Calculated properties

* monoclinic zirconia (P2_1/c, no. 14), interstitial H complexed with a La-on-Zr substitution (H_i–La_Zr), charge 0, C1 symmetry, local vibrational mode: the highest of 2, mainly a stretch of O-H: DFT-r2SCAN (remark: the structure may be metastable in r2SCAN) fraction of the mode's kinetic energy localized on the defect's H atom 0.94, mode kinetic energy fraction on O at 0.98 Å from the defect's H 0.06
* theta-alumina, interstitial H complexed with interstitial H (H_i–H_i), charge 0, Cs symmetry, local vibrational mode: the 4th highest of 5, mainly a rattling of the whole H2 molecule: DFT-r2SCAN fraction of the mode's kinetic energy on the other of the two defect H atoms 0.53, kinetic energy distribution (KED) fraction for one of the two H atoms in the defect 0.36
* diamond cubic Si (Fd-3m), C on Si's site next to a vacancy of Si, charge -1, Cs symmetry, local vibrational mode: the highest of 2: DFT-r2SCAN fraction of the mode's kinetic energy localized on the defect's C atom 0.81, kinetic energy fraction of the mode localized on the larger contributor of the 2 Si neighbors at 1.86 Å from the defect C 0.09, fraction of the mode's kinetic energy on a Si atom 1.86 Å from the defect's C atom (smaller fraction of 2 such atoms) 0.09, vibration angle of the defect's C atom from a ⟨110⟩ direction 0 degrees
* monoclinic HfO2 (P21/c), interstitial B, charge +1, C1 symmetry, local vibrational mode: the 2nd highest of 2, an asymmetric O-B-O stretch: DFT-r2SCAN fraction of the mode's kinetic energy localized on the defect's B atom 0.68, mode kinetic energy fraction on O at 1.43 Å from the defect's B 0.20, mode kinetic energy fraction on O at 1.41 Å from the defect's B 0.08
* wurtzite AlN (P63mc), Ga on Al's site next to interstitial H, charge +1, Cs symmetry, local vibrational mode: the only one, mainly a stretch of N-H: DFT-r2SCAN (remark: the structure may be metastable in r2SCAN) fraction of the mode's kinetic energy localized on the defect's H atom 0.94, mode kinetic energy fraction on N at 1.01 Å from the defect's H 0.06, tilt of the defect H atom's oscillation direction away from the c-axis 1 degrees
* IGZO (P2/m, no. 10), native O interstitial complexed with a Si-on-Ga substitution (O_i–Si_Ga), Ga and Zn ordered in rows, charge -1, C1 symmetry, local vibrational mode: the 2nd highest of 4: DFT-r2SCAN mode kinetic energy fraction on O at 1.66 Å from the defect's Si 0.34, fraction of the mode's kinetic energy localized on the defect's Si atom 0.30, mode kinetic energy fraction on O at 1.70 Å from the defect's Si 0.19, fraction of the mode's kinetic energy localized on the defect's O atom 0.11
* zincblende Si0.5Ge0.5, interstitial H complexed with a Si vacancy (H_i–V_Si), an ordered alloy, charge 0, Cs symmetry, local vibrational mode: the highest of 3, mainly a stretch of Ge-H: DFT-r2SCAN fraction of the mode's kinetic energy localized on the defect's H atom 0.99, vibration angle of the defect's H atom from a ⟨111⟩ direction 2 degrees
* c-indium oxide, native O interstitial complexed with interstitial H (O_i–H_i), charge -1, C3 symmetry, local vibrational mode: the 3rd highest of 5, 2-fold degenerate: DFT-r2SCAN fraction of the mode's kinetic energy on an O atom 2.43 Å from the defect O (larger fraction of 2 such atoms) 0.24, mode localization by kinetic energy fraction on the more weakly participating of 2 O neighbors 2.43 Å from the defect's O 0.24, normalised kinetic energy distribution (KED) weight in the mode for a neighbouring O atom 2.42 Å away from the defect's O 0.22, fraction of the mode's kinetic energy localized on the defect's O atom 0.13, fraction of the mode's kinetic energy localized on the defect's H atom 0.02